Computed values

| crystal | symmetry | case | functional | remark | vertical excitation energy from the VBM to the defect level, initial charge state +2 [eV] |
|---|---|---|---|---|---|
| monoclinic HfO2 | P21/c | Sr on Hf's site, net spin 2 μB at charge +2 and 1 μB at charge +1, in a metastable form at charge +1 | HISS | the host also self-traps holes; such values missed their lab check | 2.44 |